1. W₂VSnS₈ (No. 156): DFT-LDA calculated band gap 0.00 eV